Simulation summary

* Tl3YNp2Se6 (C2/m): r2SCAN+rVV10 calculated band gap including spin-orbit coupling 0.84 eV
* NaPuMoO4(SeO4) (I-4): r2SCAN calculated band gap including spin-orbit coupling 0.35 eV
* BaScIrO6 (P312): r2SCAN calculated band gap including spin-orbit coupling 0.16 eV
* RbNp2Cl7 (Cmmm): r2SCAN+rVV10 calculated band gap including spin-orbit coupling 1.54 eV